Simulation summary

Task: estimate the r2SCAN+rVV10 result for Cs2MgS4Sn (C2).
Answer: average volume per atom 32.7 Å³/atom

When POF3 (phase not stated) is measured, the density is 1.7 g/cm³ (at the melting point).
Task: estimate the r2SCAN+D4 result for POF3 (R-3m).
Answer: density ρ 2.28 g/cm^3 and energy above the lowest-energy combination of other phases 6 meV atom⁻¹

Task: estimate the HSE06 result for Au3Rb3Sb2 (R-3m).
Answer: theoretical electronic band gap 1.63 eV

Task: estimate the PBEsol result for CsIr2P2 (I4/mmm).
Answer: net spin moment 0.00 Bohr magnetons per atom